Computed values

According to r2SCAN, an O atom (bonded to 3 In and 1 Ga; to 2 In and 1 Ga without the defect; 3.07 Å from the defect) at an O vacancy (charge 0; the missing O was bonded to 4 In; nearest metals In at 1.8 Å, In at 2.0 Å, In at 2.4 Å, In at 2.7 Å and In at 3.6 Å) in amorphous InGaZnO_x (In/Ga/Zn molar ratio 4/1/1) (remark: such values missed their lab check; a learned potential made the glass; it may ionize in a larger cell) has a quadrupole coupling C_Q of ¹⁷O of 4.06 MHz and a field-gradient asymmetry η of 0.43.
At the r2SCAN level, an O atom (bonded to 1 Ga and 3 Zn at 1.86 to 2.02 Å) in amorphous InGaZnO_x (In/Ga/Zn molar ratio 2/1/2) (quenched sample no. 6, free of defects) (remark: such values missed their lab check; a learned potential made the glass) shows a quadrupole coupling C_Q of ¹⁷O of 1.33 MHz and a field-gradient asymmetry η of 0.41.
According to LAK on r²SCAN geometries, an O atom (bonded to 2 Ga; to 2 Ga and 1 Zn without the defect; 1.47 Å from the defect) at interstitial H (charge +1; as a hydroxyl; nearest metals Ga at 2.3 Å, Zn at 2.3 Å, Ga at 2.7 Å, Ga at 3.0 Å and Ga at 3.6 Å) in amorphous gallium-zinc oxide (5:1 Ga:Zn) (remark: such values missed their lab check; a learned potential made the glass; the sign means little, as η is near 1) has a quadrupole coupling C_Q of ¹⁷O of -5.15 MHz.
At the r2SCAN level, an O atom (bonded to 4 Zn; 2.70 Å from the defect) at interstitial H (charge +1; as a hydroxyl; nearest metals Zn at 2.3 Å, Zn at 2.5 Å, Zn at 2.5 Å, Zn at 2.6 Å and Zn at 2.7 Å) in amorphous gallium-zinc oxide (1:5 Ga:Zn) (remark: such values missed their lab check; a learned potential made the glass) shows a quadrupole coupling C_Q of ¹⁷O of -1.09 MHz and a field-gradient asymmetry η of 0.75.
According to LAK on r²SCAN geometries, an O atom (bonded to 1 In and 2 Ga; 2.34 Å from the defect) at an O vacancy holding two H (charge +2; as one H on metal and a hydroxyl; the missing O was bonded to 1 In and 2 Ga; nearest metals Ga at 1.9 Å, In at 2.2 Å, Ga at 2.5 Å, Ga at 2.8 Å and Ga at 3.6 Å) in amorphous indium-gallium oxide (1:2 In:Ga) (remark: such values missed their lab check; a learned potential made the glass) has a quadrupole coupling C_Q of ¹⁷O of 5.19 MHz.
According to r2SCAN, an O atom (bonded to 1 In, 1 Ga and 1 Zn; 3.55 Å from the defect) at an O vacancy holding one H (charge +1; as H on metal; the missing O was bonded to 1 In, 1 Ga and 2 Zn; nearest metals Ga at 1.8 Å, Zn at 2.2 Å, In at 2.5 Å, Zn at 2.9 Å and Ga at 3.2 Å) in amorphous In-Ga-Zn oxide (In:Ga:Zn = 1:1:2) (remark: such values missed their lab check; a learned potential made the glass) has a quadrupole coupling C_Q of ¹⁷O of 4.76 MHz and a field-gradient asymmetry η of 0.50.
According to HSE06 on r²SCAN geometries, an O atom (bonded to 2 In and 1 Zn at 1.87 to 2.19 Å) in amorphous indium-zinc oxide (1:2 In:Zn) (quenched sample no. 7, free of defects) (remark: such values missed their lab check; a learned potential made the glass) has a quadrupole coupling C_Q of ¹⁷O of -3.39 MHz.
According to HSE06 on r²SCAN geometries, an O atom (bonded to 1 In, 1 Ga and 1 Zn; to 2 In, 1 Ga and 1 Zn without the defect; 2.61 Å from the defect) at an O vacancy holding one H (charge -1; as H on metal; the missing O was bonded to 2 In and 2 Zn; nearest metals Zn at 1.7 Å, Zn at 1.9 Å, In at 2.4 Å, Zn at 2.5 Å and Ga at 3.2 Å) in amorphous InGaZnO_x (In/Ga/Zn molar ratio 3/1/1) (remark: such values missed their lab check; a learned potential made the glass; it may ionize in a larger cell; metals trap two of the electrons, and in HSE06 such forms are almost never as stable as charge +1; includes a lasting rearrangement of the glass) has a quadrupole coupling C_Q of ¹⁷O of 5.53 MHz.